First-principles data

| formula | space group | case | theory | remark | CBM effective mass [m0] |
|---|---|---|---|---|---|
| SnSiO4 | F-43m | - | GGA-PBEsol | - | 0.47 |
| Li3NaH4 | Pmmm | ε_biax = +1.5% in the (100) plane, all other strains zero | GGA-PBE | - | 0.38 |
| HgCd2BeS4 | Pmm2 | - | WC | - | 0.14 |
| Au2BiAsO8 | C2 | - | GGA-PBE | - | 1.51 |
| K3SbNb2O9 | P4/mmm | - | GGA-PBE | - | 0.31 |
| ZnSiN2 (zinc silicon nitride) | R3m | - | RPBE+U | - | 0.25 |
| AlB5N6 | Amm2 | - | PBE+D3(BJ) | doubtful | 1.02 |
| Zr3La4O12 | R-3 | ε_biax = +1.6% in the (10-10) plane, all other strains zero | GGA-PBE | - | 1.77 |